DFT results

With PET-OMat-S+D3(BJ) (machine-learned potential), we obtain for Cu₂MgSe₂SiTe₂ [Fmm2] a Voigt–Reuss–Hill shear modulus of 20.84 GPa, a Young's modulus E in the Hill approximation of 55.90 GPa, a Poisson's ratio from the Hill-averaged bulk and shear moduli of 0.341, a polycrystalline longitudinal sound velocity of 4.118 km s⁻¹, a v_t (polycrystal) of 2.022 km s⁻¹ and an elastic Debye temperature θ_D of 233.9 K.

With DFT (PBEsol), we obtain for I₄InLi₂Tl [P2/m] (remark: doubtful) an electron effective mass of 0.35 m_e.

With HSE06 hybrid DFT, we obtain for ScYPt2 [Amm2] a calculated band gap of 0.00 eV.

With DFT (PBEsol), we obtain for KNaSe [P4/nmm] (remark: without LO-TO splitting) a highest Γ-point phonon frequency of 202 cm⁻¹.

With DFT (PBEsol), we obtain for Cd₃Te₇Zn₄ [R3m] an elastic Debye temperature θ_D of 190.6 K.

Calculations on Al₂Cu₂GaNiTi₃ [Amm2] with HSE06 hybrid DFT yield a calculated band gap of 0.00 eV.

With DFT (PBEsol), we obtain for As₂BaIr₂ [I4/mmm] (remark: doubtful: it relaxed to a cell whose proportions differ from the given one's by over 8%) a mean density of states in a window of roughly ±0.4 eV centred on E_F of 0.483 states/eV per atom.

With DFT-LDA, we obtain for Al₂O₅Sn [Cmcm] (remark: doubtful) a m_h* (harmonic average over directions) of 2.129 m_e.